Simulation summary

TiO2(B) (space group C2/m, no. 12), (001)-oriented surface, 12.4 Å film by HSE06 -> calculated lowest direct bandgap 4.548 eV [experiment: bulk TiO2 (anatase, I41/amd): smallest direct gap 3.5 eV]